PbPtWO6 in P312
functional: PBEsol
reciprocal of the direction-averaged inverse hole effective mass: 0.661 m_e
G_VRH: 39.51 GPa
Hill-averaged Young's modulus: 105.0 GPa
single-crystal elastic constant C11: 202.7 GPa
single-crystal elastic constant C12: 113.8 GPa

CsNa5H4F2 in Cmmm
functional: r²SCAN
reciprocal of the direction-averaged inverse hole effective mass: 1.055 m_e
Γ-point frequency of the computational cell's topmost phonon branch: 1061 cm^-1

Mg3Zn2O5 in R-3m
functional: PBEsol
reciprocal of the direction-averaged inverse hole effective mass: 1.088 m_e
G_VRH: 92.37 GPa
Hill-averaged Young's modulus: 234.7 GPa
single-crystal elastic constant C11: 315.8 GPa
single-crystal elastic constant C12: 103.4 GPa

KCdSb in P6_3/mmc
functional: TM
reciprocal of the direction-averaged inverse hole effective mass: 0.075 m_e

Al4BAs5 in R3m
functional: MGGAC
reciprocal of the direction-averaged inverse hole effective mass: 0.299 m_e

Al2Si2O7 in C2/m
functional: LDA
remark: doubtful
reciprocal of the direction-averaged inverse hole effective mass: 2.301 m_e

Pb2Nb2O7 in C2/m
functional: optPBE-vdW
remark: doubtful: it relaxed to a cell whose proportions differ from the given one's by over 8%
reciprocal of the direction-averaged inverse hole effective mass: 1.291 m_e

NaAgF2 in P21/m
functional: r²SCAN
remark: doubtful
reciprocal of the direction-averaged inverse hole effective mass: 2.787 m_e

ScAlN2 in R3m, P = 4 GPa
functional: r²SCAN
remark: doubtful
reciprocal of the direction-averaged inverse hole effective mass: 3.930 m_e

Sr2SeH2 in P-3m1
functional: r2SCAN+D4
reciprocal of the direction-averaged inverse hole effective mass: 0.566 m_e

Au3NbS3Te in R3m
functional: r²SCAN
reciprocal of the direction-averaged inverse hole effective mass: 0.472 m_e
Γ-point frequency of the computational cell's topmost phonon branch: 379.1 cm^-1

Sr4Mg4Si3Ge in Pm
functional: HSE06
reciprocal of the direction-averaged inverse hole effective mass: 0.245 m_e
SrMgSi–SrMgGe mixing energy (Pnma endmembers as reference): 0.149 meV per atom

Ba4BiTe2I in I4/mmm
functional: TPSS
reciprocal of the direction-averaged inverse hole effective mass: 0.349 m_e

InGaAl2As2Sb2 in P2
functional: LDA
remark: doubtful: the gap is so narrow that the bands may be inverted
reciprocal of the direction-averaged inverse hole effective mass: 0.108 m_e

LiNaAg2I4 in I-42m
functional: r²SCAN
reciprocal of the direction-averaged inverse hole effective mass: 0.766 m_e
Γ-point frequency of the computational cell's topmost phonon branch: 278.2 cm^-1
LiAg3I4–LiNa3I4 mixing energy (I-42m endmembers as reference): 2.997 meV per atom

RbPbSbBr2Cl4 in C2
functional: r²SCAN
remark: doubtful
reciprocal of the direction-averaged inverse hole effective mass: 3.250 m_e

YSc3S8 in P1
functional: r²SCAN
reciprocal of the direction-averaged inverse hole effective mass: 0.877 m_e
Γ-point frequency of the computational cell's topmost phonon branch: 525.7 cm^-1
YS2–ScS2 mixing energy (C2/m endmembers as reference): 11.36 meV per atom

Tl2SnPbTe3 in Cm
functional: r²SCAN
remark: doubtful
reciprocal of the direction-averaged inverse hole effective mass: 0.180 m_e

Na2AcLuS4 in P2/m
functional: rMS-RPBEl
reciprocal of the direction-averaged inverse hole effective mass: 0.729 m_e

AgPO3 in C2/m
functional: mBJ
reciprocal of the direction-averaged inverse hole effective mass: 1.409 m_e

Hg2AsI2 in P-1
functional: LDA
reciprocal of the direction-averaged inverse hole effective mass: 0.565 m_e

Sn3Si5 in P-43m
functional: MS1
reciprocal of the direction-averaged inverse hole effective mass: 0.182 m_e

CsKO in R3m
functional: TASK
remark: doubtful
reciprocal of the direction-averaged inverse hole effective mass: 5.101 m_e

Ge4MgSSe4 in R3m
functional: rVV10
reciprocal of the direction-averaged inverse hole effective mass: 0.451 m_e